First-principles data

formula & space group & system & method & remark & energy of substitution [eV] \\
\hline
Zr4Hf3N7 & R3 & substitutional O on the N site (site 2 of 3), 1 of 14 replaced & r2SCAN meta-GGA & doubtful & -1.31 \\
Ge3Bi2S6 & Cm & substitutional As on the S site (site 3 of 6), 1 of 18 replaced & rVV10 & - & 0.57 \\
Sc6GeSe2S3 & C2/m & substitutional Lu on the Sc site (site 2 of 2), 1 of 18 replaced & DFT (PBEsol) & - & 0.08 \\
K2PbZrSe4 & P2/m & Sr substituting for K (site 1 of 2), 1 in 8 & HSE06 hybrid DFT & doubtful: it includes the strain energy of another functional's geometry & -0.32 \\
Mn6GaGe & P-6m2 & Fe substituting for Mn (site 2 of 2), 1 in 18 & DFT (PBEsol) & doubtful: the cells may be in different spin or electronic states, so their differences needn't come from the stated change & -0.49 \\
CuBC4N4 & P-43m & Bi substituting for C, 1 in 16 & HSE06 hybrid DFT & doubtful: it includes the strain energy of another functional's geometry & 4.83 \\
GeSi15 & R3 & Sb substituting for Si (site 5 of 7), 1 in 30 & DFT-LDA & doubtful: it includes the strain energy of another functional's geometry & 0.60 \\
Nb2GaC MAX phase & P63/mmc & Li substituting for Ga, 1 in 8 & rMS-RPBEl & doubtful: it includes the strain energy of another functional's geometry & 1.57 \\
TaZr2HfS8 & C2/m & substitutional Se on the S site (site 3 of 4), 1 of 16 replaced & r2SCAN+D3(BJ) & - & 0.53 \\
Cu3AsS4 & Pmn21 & substitutional Pd on the As site, 1 of 4 replaced & optB88-vdW & doubtful: it includes the strain energy of another functional's geometry & 0.08 \\
Cd4Hg3Te7 & C2 & Al substituting for Cd (site 3 of 4), 1 in 8 & HSE06 hybrid DFT & doubtful: it includes the strain energy of another functional's geometry & 1.06 \\
AgIrSc2 & P4/mmm & substitutional Pt on the Ag site, 1 of 8 replaced & HSE06 hybrid DFT & - & -2.45 \\
B11 AuTi & - & substitutional Ga on the Ti site, 1 of 16 replaced & r2SCAN meta-GGA & - & 0.71 \\
RhRuHf2 & Fm-3m & substitutional Fe on the Rh site, 1 of 8 replaced & r2SCAN meta-GGA & doubtful & 1.19 \\
Al3Mo4 & I4/mmm & substitutional Fe on the Mo site (next to 6 Al and 8 Mo), 1 of 20 replaced & r2SCAN meta-GGA & - & 1.05 \\
Co7Ti4Ge6 & Im-3m & substitutional Li on the Ti site, 1 of 8 replaced & PET-OMat-S (machine-learned potential) & - & 0.93 \\
Cu3VSe2Te2 & Cmm2 & Bi substituting for Te, 1 in 8 & PET-OMat-S (machine-learned potential) & - & 1.53 \\
ordered Hf0.25Zr0.75SSe & P3 & substitutional As on the S site (next to 1 Hf and 2 Zr), 1 of 12 replaced & DFT-LDA & doubtful: it includes the strain energy of another functional's geometry & 2.44 \\
ordered ZnSn0.5Si0.5P2 & I-4 & substitutional Se on the P site, 1 of 16 replaced & r2SCAN meta-GGA & - & 0.72 \\
ordered MgS0.25Te0.75 & Pmn21 & substitutional Cl on the S site, 1 of 4 replaced & MS1 & doubtful: it includes the strain energy of another functional's geometry & 2.22 \\
Ti3Rh & Cmcm & Zr substituting for Ti (site 1 of 2), 1 in 24 & r2SCAN meta-GGA & - & 0.61 \\
In2Se & P63/mmc & substitutional Cd on the In site, 1 of 16 replaced & DFT-LDA & doubtful: it includes the strain energy of another functional's geometry & 0.05 \\
MgBaTe2O7 & Ama2 & substitutional Se on the O site (site 1 of 5), 1 of 28 replaced & HSE06 hybrid DFT & - & 2.86 \\
Pb4CdSe2Te3 & Cm & P substituting for Se (next to 3 Cd and 3 Pb), 1 in 6 & DFT (PBEsol) & - & 1.64 \\
MgCN2 & R-3m & Mn substituting for Mg, 1 in 8 & r2SCAN+rVV10 & - & 1.81 \\
RbK2SbBr6 & R3 & Se substituting for Br (site 2 of 2), 1 in 18 & r2SCAN meta-GGA & - & 2.36 \\
Ti4Pt3 & R-3 & Hf substituting for Ti (site 2 of 3), 1 in 16 & HSE06 hybrid DFT & - & 0.27 \\
L12 Co3Ta & Pm-3m & substitutional Na on the Ta site, 1 of 8 replaced & r2SCAN+rVV10 & - & 5.13 \\
ICl & Cm & substitutional S on the Cl site (2-fold site), 1 of 16 replaced & vdW-DF-cx & doubtful: it includes the strain energy of another functional's geometry & 1.33 \\
D03 Fe3Ge & - & substitutional Pt on the Ge site, 1 of 8 replaced & PET-OMat-S (machine-learned potential) & - & 0.55 \\
Mo2TiS6 & Cm & substitutional Bi on the Mo site (site 2 of 2), 1 of 6 replaced & TM & doubtful: it includes the strain energy of another functional's geometry & 4.33 \\
Al4Cu2Fe & I4/mmm & substitutional Ga on the Al site, 1 of 20 replaced & r2SCAN meta-GGA & - & 0.29 \\